[r2SCAN] orthorhombic rubidium dititanate (Rb2Ti2O5) (#64): optical dielectric constant calculated with r2SCAN = 2.78